Simulation summary

When hexagonal potassium hexafluorosilicate is calculated with DFT (r2SCAN), the density is 2.95 g/cm³, the energy above competing phases is -73 meV/atom and the cohesive energy is 4.71 eV/atom. In experiments on K2SiF6 (hieratite, Fm-3m), the density is 2.665 g/cm³.

We ran PBE+U on SnVCl₄ [I2₁2₁2₁, No. 24] and found that its density is 2.82 g/cm³.

When Rb2CrSe2 [Ibam] is calculated with DFT (r2SCAN), the density is 3.81 g/cm³, the energy above competing phases is 18 meV/atom and the cohesive energy is 3.08 eV/atom.

When trigonal Na₃InCl₆ is calculated with DFT-PBE, the density is 2.45 g/cm³, the energy above competing phases is -15 meV/atom and the cohesive energy is 3.00 eV/atom.

We ran DFT (r2SCAN) on Mg₂TaPt₃ [P4/mmm, No. 123] and found that its density is 14.34 g/cm³, its energy above competing phases is 17 meV/atom, its cohesive energy is 5.56 eV/atom and its states at Fermi level is 0.40 per eV per atom.

When LuSbTe [P4/nmm, No. 129] is calculated with DFT (r2SCAN), the density is 8.65 g/cm³, the cohesive energy is 4.15 eV/atom and the states at Fermi level is 0.16 per eV per atom.

When LuScCuGa [P4/nmm, No. 129] is calculated with DFT-PBEsol, the density is 7.94 g/cm³ and the states at Fermi level is 0.64 per eV per atom.

We ran DFT (r2SCAN) on NaLiTa₂O₆ [Immm, No. 71] and found that its density is 7.26 g/cm³, its energy above competing phases is 21 meV/atom and its cohesive energy is 6.46 eV/atom.

When AgAuF9 [Cm] is calculated with DFT-PBE, the density is 3.87 g/cm³, the energy above competing phases is 10 meV/atom, the cohesive energy is 2.27 eV/atom and the states at Fermi level is 0.83 per eV per atom.

We ran r2SCAN+rVV10 on K₃NbSe₄ [I-43m, No. 217] and found that its density is 3.49 g/cm³ and its cohesive energy is 3.83 eV/atom.

We ran DFT-PBE on ScCrC2 [Pmmn] and found that its density is 4.89 g/cm³, its energy above competing phases is 35 meV/atom, its cohesive energy is 6.31 eV/atom and its states at Fermi level is 0.31 per eV per atom.

We ran DFT (r2SCAN) on KHg2 [P6222] (no spin) and found that its density is 7.69 g/cm³, its cohesive energy is 0.81 eV/atom and its states at Fermi level is 0.64 per eV per atom. In the lab, KHg2 (α, KHg2 type, orthorhombic, Imma) shows a density of 7.95 g/cm³.

When MgIn2Te4 [I-42m] is calculated with rev-vdW-DF2, the density is 5.12 g/cm³ and the energy above competing phases is -12 meV/atom. Experimentally, it has a density of 5.39 g/cm³ (β-Cu2HgI4 type).

We ran r2SCAN+U on NaSrTiRuO6 [P-1] and found that its density is 5.10 g/cm³ and its energy above competing phases is 12 meV/atom.

We ran DFT (r2SCAN) on tetradymite-type Hf₂PTe₂ [R-3m, No. 166] and found that its density is 8.32 g/cm³, its energy above competing phases is -1 meV/atom, its cohesive energy is 5.30 eV/atom and its states at Fermi level is 0.29 per eV per atom.

We ran r2SCAN+D4 on (C4N2Cl4)(Cl2) [P-1] and found that its density is 1.82 g/cm³ and its energy above competing phases is 125 meV/atom.